Compound, Symmetry, Functional, Remark, Result
tetragonal SnO (001)/orthorhombic SnS (100) stack, -, r2SCAN+rVV10 with HSE06 band edges, this method missed its lab check, hole barrier from the film into the substrate 0.38 eV; electron barrier from the substrate into the film -0.51 eV
YTi6Sn4, R-3m, r2SCAN, -, T_Curie 232 K; molecular-field ordering temperature 340 K; paramagnetic Curie–Weiss temperature 340 K; bandwidth of spin-wave excitations 290 meV
Ti2Co2Pd, P4/mbm, r2SCAN, -, mean spins by Hirshfeld partitioning (Co) 0.97 μB
VCo5Ni6, Immm, r2SCAN with spin–orbit coupling, -, magnetocrystalline anisotropy coefficient 0.35 MJ/m³; MAE 0.024 meV per magnetic atom; μ₀H_a 0.85 T; hardness parameter κ 0.64; upper limit of the energy product 211 kJ/m³